{"formula": "HfZn2Si", "sg": "P4/mmm", "xc": "r2SCAN", "ρλ product along the least favorable axis [×10⁻¹⁶ Ω m²]": 15.5}